With r²SCAN+rVV10, we obtain for H2S adsorbed on TiN(111) terminated by a complete O layer on the sites of the next N layer (undissociated, 1.08 molecules/nm²) (remark: an idealized termination) a net Bader charge on the adsorbate of 0.01 e and a work function change on adsorption of -0.10 eV.